- Sn2S3Te in P3m1: DFT (LDA) density of states within about 0.4 eV of the Fermi level 0.246 states/eV per atom
- hexagonal YInO3 in P6_3cm, Si atom occupying an In lattice site (SiIn), 1 out of 6: DFT-HSE06 (remark: doubtful: the cell isn't fully relaxed) substitution energy -1.50 eV
- Sc2HfGa, film with its surfaces parallel to the (110) planes, ≈9-Å-thick layer with the outermost Ga substituted by Al, indices in the ordered crystal's lattice basis: DFT-HSE06 calculated band gap 0.00 eV
- Hf3NbAg4Ge8 in I4mm: DFT-r2SCAN density 9.733 g/cm³, mean distance to the nearest neighbour 2.726 Å, lattice constant a 5.388 Å, lattice constant c 19.29 Å, mean distance from Hf to its 12 nearest neighbours 2.984 Å, mean distance from Nb to its 12 nearest neighbours 2.975 Å
- Co2B in I4/mcm, (100) surface, 9.8 Å thick film: DFT-PBEsol magnetic moment 0.66 μB/atom
- Na4NiPtSe4 in Cm: DFT-PBEsol mean distance from Pt to its 4 nearest neighbours 2.453 Å, mean distance from Ni to its 4 nearest neighbours 2.349 Å
- CaPdPtGe2 in Cmme, Si atom occupying a Ge lattice site (SiGe) (5-fold site), 1 out of 12: r2SCAN+SOC (remark: doubtful: it includes the strain energy of another functional's geometry) substitution energy -0.31 eV
- HfTiSe3Te in P3m1, I atom occupying a Te lattice site (ITe), 1 out of 4: DFT (LDA) (remark: doubtful: it includes the strain energy of another functional's geometry) substitution energy -0.66 eV
- LaPdAuSn2 in P4/nmm, (100) surface, 6.9 Å film: HSE12 work function 4.08 eV
- Mg3Y3Pt2Al in P31m, neutral Pt vacancy (VPt), 54-atom supercell: DFT-r2SCAN density of states within about 0.4 eV of the Fermi level 0.658 states/eV per atom
- Mn3Ga2Al2 in C2/m, (100) surface, 4.0 Å thick film: HISS (remark: doubtful: it includes the strain energy of another functional's geometry) surface energy 1.17 J/m2
- FeAl6Si2 in P-62m, (10-10) surface, 5.8 Å thick film: DFT-PBEsol calculated band gap 0.00 eV
- V5Au in Cmmm: HISS calculated band gap 0.00 eV
- La2FeAlO6 in I4/m, (100) surface, 5.4 Å thick film: DFT-HSE06 (remark: not the ground state; doubtful: the result may have an error that comes from the set-up or the analysis) largest spin moment on one atom 3.972 μB
- AuNiSb in F-43m, (110) surface, 8.5 Å thick film: MS-B86bl work function 4.64 eV
- CdZn4S4Se in I-4m2, P atom occupying a Se lattice site (PSe), 1 out of 5: PET-MAD-S 1.6 (machine-learned potential) substitution energy 1.72 eV